Computed values

formula	symmetry	case	method	remark	result
(112̄0) rhombohedral Ir₃Pt surface	No. 166	slab thickness = 4.1 Å	DFT-r2SCAN	-	DOS near E_F (about ±0.2 eV) 1.942 states/eV per atom
orthorhombic AgHgSBr	No. 51	As_S, substituted fraction x = 1/8	MS-B86bl	doubtful: it includes the strain energy of another functional's geometry	substitution energy 0.81 eV
(110) tetragonal Sc₅Pt₄Zn surface	No. 123	slab thickness = 9.4 Å	optB88-vdW	-	work function 3.24 eV
monoclinic Ba₂Mg₃Pt₂	No. 12	-	DFT-PBEsol	-	DOS near E_F (about ±0.2 eV) 0.471 states/eV per atom
Mg2PbSiP4	I-4	-	PBEsol+D3(BJ)	-	formation energy -0.18 eV/atom
InAlCl6	C2	sheet, 3 layers	HSE06+D3	-	calculated direct gap E_g,dir 5.439 eV
tetragonal Cs₂TcBr₄I₂	No. 139	Va_I[0], 36-site supercell, all Δμ = 0 relative to the elemental phases	PET-OMAD-S (machine-learned potential)	-	formation energy 0.88 eV
Ga2AlAs3	F222	-	DFT-PBEsol	-	a-axis length 2.859 Å; cell parameter along the b axis 7.142 Å; lattice parameter c 21.49 Å; ρ_calc 5.921 g/cm³; average nearest-neighbor distance 2.605 Å; average distance from As to its 6 nearest neighbors 2.705 Å
orthorhombic Ti₂B₃	No. 63	Bᵢ[0], supercell of 50 atoms, under boron-rich conditions	optPBE-vdW	doubtful: it includes the strain energy of another functional's geometry	formation energy 2.82 eV
CrRh5	P-62m	-	LDA+SOC	-	DOS near E_F (about ±0.2 eV) 1.166 states/eV per atom
CdAt2	R-3m	sheet, 1 layer	PBEsol+D3	-	ionisation energy 5.73 eV
MnAlF5	Cmcm	Ge substituting for Al, 1 in 6	DFT-PBEsol	-	maximum local spin moment 4.264 Bohr magnetons
SrPdRuGe2	I-4m2	-	DFT-r2SCAN	-	a-axis length 4.205 Å; lattice parameter c 10.97 Å
Ni5PdC2	C2	-	r²SCAN+rVV10	doubtful: it includes the strain energy of another functional's geometry	formation energy 0.10 eV/atom
orthorhombic HfSe₅	No. 63	-	r²SCAN+D3(BJ)	-	mean atomic volume 25.8 Å³ per atom
tetragonal MgCoB	No. 129	Va_Co[0], 24-atom supercell	DFT-r2SCAN	-	average outward displacement of the defect's nearest neighbors 0.061 Å; greatest distance moved by any host atom 0.102 Å
2H delafossite cuprous aluminate	-	Mn_Cu, substituted fraction x = 1/8	r²SCAN+rVV10	-	total magnetic moment per cell 4 Bohr magnetons; maximum local spin moment 3.536 Bohr magnetons
Zr2Co2Au	P4/mbm	neutral Co-on-Zr antisite, 30-atom cell	DFT-PBEsol	-	average outward displacement of the defect's nearest neighbors -0.203 Å; greatest distance moved by any host atom 0.255 Å
rhombohedral Ca₃La₂	No. 166	Va_La[0], 35-atom supercell	DFT-HSE06	-	DOS near E_F (about ±0.4 eV) 1.060 states/eV per atom
(311) L12 trinickel silicide surface	-	slab thickness = 4.2 Å	r²SCAN+rVV10	-	γ_surf 2.68 J m-2
monoclinic ZnSnPBi	No. 9	-	rev-vdW-DF2	doubtful: it includes the strain energy of another functional's geometry	formation energy -0.03 eV/atom
(100) tetragonal VZnGa₂ surface	No. 119	slab thickness = 9.1 Å	DFT-HSE06	-	calculated band gap 0.00 eV
orthorhombic Ti₃Ru	No. 63	-	DFT-PBEsol	-	Debye characteristic temperature from elastic data 401.5 K
(001) orthorhombic SrMgGe₃ surface	No. 63	slab thickness = 8.1 Å	DFT-PBEsol	-	DOS near E_F (about ±0.2 eV) 0.322 states/eV per atom